Simulation summary

Within r2SCAN+rVV10, orthorhombic Ba1 Ca1 I3 (Cmc2₁) is found to have a mass that the first step gives off as I of 22.7 %.
Within r2SCAN+rVV10, triclinic Cs2 I9 Sr4 (P1̄) is found to have a mass that the first step gives off as I of 43.3 %.
Within r2SCAN+rVV10, trigonal I6 Mg2 Zr1 (P3m1) is found to have a mass that the first step gives off as I of 28.2 %.
triclinic I10 La6 Pt1 (P1̄) was studied in r2SCAN+rVV10, where its mass that the first step gives off as I equals 5.5 %.
tetragonal I6 In2 Zr1 (P4/mnc) was studied in r2SCAN+rVV10, where its mass that the first step gives off as I equals 58.6 %.